Simulation summary

N_O + H near the interface of amorphous SiO2 on amorphous InGaZnO4, at a depth of 1.1 Å in amorphous InGaZnO4 from interface 2; HSE06 (remark: one site in one model; not checked against measurements); E_bind (> 0 if bound) relative to interstitial H 6.0 Å into amorphous InGaZnO4, EF at CBM (a-InGaZnO4): 0.45 eV